Computed values

| Formula | Symmetry | Functional | Remark | Magnetic moment [μB/atom] |
|---|---|---|---|---|
| NaCaSnTaN<sub>4</sub> | R3m | r2SCAN+rVV10 | - | 0.0 |
| Be<sub>2</sub>SiTe<sub>4</sub> | I-42m | r2SCAN+rVV10 | - | 0.0 |
| LiSc2MgTi2B12 | P6mm | DFT-r2SCAN | - | 0.0 |
| CaSi<sub>7</sub>As<sub>2</sub> | P-4m2 | DFT-r2SCAN | - | 0.0 |
| Ru<sub>2</sub>Si | Fm-3m | DFT-r2SCAN | - | 0.0 |
| BeSnP<sub>2</sub> | P3m1 | DFT-r2SCAN | - | 0.0 |
| ReTcB4 | Pmm2 | DFT-r2SCAN | - | 0.0 |
| ZnHf4Se8 | P3m1 | r2SCAN+rVV10 | - | 0.0 |
| ErHf<sub>3</sub>Ru<sub>4</sub> | Im-3m | DFT-r2SCAN | 4f moments left out | 0.0 |
| Bi<sub>2</sub>OF<sub>4</sub> | P-1 | r2SCAN+rVV10 | - | 0.0 |
| Ag<sub>2</sub>NOF<sub>7</sub> | P2<sub>1</sub> | r2SCAN+rVV10 | - | 0.0 |
| La<sub>3</sub>Sc<sub>2</sub>Al<sub>3</sub>O<sub>12</sub> | Ia-3d | DFT-r2SCAN | - | 0.0 |
| Ti<sub>3</sub>NbN<sub>4</sub> | R-3m | DFT-r2SCAN | - | 0.0 |
| HgZn<sub>3</sub>BeSe<sub>5</sub> | P1 | r2SCAN+rVV10 | - | 0.0 |
| LaSi3N5 | P212121 | DFT-r2SCAN | - | 0.0 |
| baddeleyite-type TiO2 | P21/c | HSE06+D3 | - | 0.0 |
| YTiSbO<sub>6</sub> | Pna2<sub>1</sub> | DFT-r2SCAN | - | 0.0 |
| IrPtSb<sub>3</sub> | R-3 | DFT-r2SCAN | - | 0.0 |
| KGaO2 | I-42d | DFT-r2SCAN | - | 0.0 |
| Ca2PbGeTe4 | Pm | r2SCAN+rVV10 | - | 0.0 |
| Zn<sub>2</sub>W<sub>3</sub>O<sub>8</sub> | P6<sub>3</sub>mc | r2SCAN+U | - | 0.0 |
| Li2SiP2 | Fdd2 | DFT-r2SCAN | - | 0.0 |
| Fe<sub>2</sub>CoP<sub>6</sub> | P-1 | DFT-r2SCAN | - | 0.0 |
| TaVO<sub>4</sub> | Cmmm | r2SCANh | - | 0.0 |